{"compound": "polar Pca2₁ ZrO2 containing Ca on 3.12% of cation sites together with compensating O-site vacancies on 1.56% of O sites", "system": "(111) film at -2% biaxial strain, one quasi-random Zr31CaO63 cell, single domain, axis 1 the long one and 3 along the polarization as counted from fluorite", "method": "LDA", "remark": "not checked against measurements", "piezoelectric strain coefficient d33,f of a clamped thin film, normal to the film plane [pm/V]": -4.04}
{"compound": "Si dangling-bond defect with one Si–O and two Si–Si back bonds near the interface of the HfO2/nitrided SiO2 bilayer on (001)-oriented Si", "system": "0.4 Å into the Si from interface 1, the upper (001) face of Si against SiO2", "method": "HISS", "remark": "one site in one model; the same calculation in HSE06 failed its lab check", "E_t − E_v (+1/0), Si [eV]": 0.41}
{"compound": "the reaction H2* + Cl* → HCl* + H* on Co/Si-terminated CoSi2(110)", "method": "r²SCAN+rVV10//rev-vdW-DF2", "remark": "not checked against measurements", "ΔE_rxn (species adsorbed separately) [eV]": 1.02}
{"compound": "bilayer of α-In2Se3 (fourfold side down) on α-In2Se3 (fourfold side up) in AcBbA AbBcA stacking", "system": "at -2% biaxial strain, sites lettered from the bottom, anions in capitals", "method": "optB86b-vdW", "remark": "not checked against measurements; a layer's own planes slip at some shifts, so it may keep its form only by symmetry; sensitive to the choice of valence shells", "energy difference from the AcBbA BcCaB-stacked bilayer [meV per unit cell]": 87.76, "interlayer gap Δz between the interfacial atomic planes [Å]": 3.779}